Crystal; System; Theory; Remark; log10 of the first-order rate constant for reaction of the adsorbed species, in s⁻¹, at 250 °C
amorphous Si3N4, surface groups: 4.3 NH2/nm² + 4.3 NH/nm²; "reaction [C6H12BO2]* + Ru(tmm)(CO)3 → [C6H12BO2]Ru(tmm)(CO)2* + CO (Ru(tmm)(CO)3 = tricarbonyl(trimethylenemethane)ruthenium) at a full inhibitor layer of pinacolborane (bound by HBpin + H* → BC6H12O2* + H2; 1.7 per nm²), less one molecule per cell,, in-plane cell area 1.16 nm², pressure of the gas 10 Pa"; transition-state theory on optB88-vdW//r²SCAN+rVV10; "not checked against measurements; its edge-sharing tetrahedra may be unusually reactive; one patch of a glass that a learned potential made; the slab has a lower form; with estimated vibrations"; -5.4